{"formula": "tetragonal ClHYb(0 0 1) surface", "sg": "P4/nmm, no. 129", "case": "top layer Cl, then Yb, from the bulk band edges", "xc": "r²SCAN", "ionization potential [eV]": 3.14}